| crystal | symmetry | case | functional | relative energy E_rel vs. the P63mc (form 1) polymorph [meV per atom] |
|---|---|---|---|---|
| 4H-zinc sulfide | P63mc, #186 | relaxed from P63mc polymorph 2 | PET-OMAD-S (machine-learned potential) | 0.79 |